Simulation summary

C diffusion along the Σ11 (113)[1-10] symmetric tilt grain boundary in fcc Ag; RPBE (remark: the same calculation in r2SCAN missed its lab check); substitutional C energy relative to the most stable C site there: 0.50 eV; relative energy of interstitial C, referenced to the most stable C state there: 0.00 eV
C grain-boundary diffusion in the (10-13)[1-210] symmetric tilt GB of HCP Ru; DFT (r2SCAN) (remark: this method missed its lab check); substitutional C energy relative to the most stable C site there: 2.66 eV; relative energy of interstitial C, referenced to the most stable C state there: 0.00 eV
C diffusion along the coincidence interface of Ir(111) with N-terminated wurtzite AlN(000-1), 4:3 coincidence cell, rotation angle 30°, AlN strained by 1% and 1%; DFT (PBEsol) (remark: the same calculation in r2SCAN missed its lab check; an idealized interface); substitutional C energy relative to the most stable C site there: 0.90 eV; relative energy of interstitial C, referenced to the most stable C state there: 0.00 eV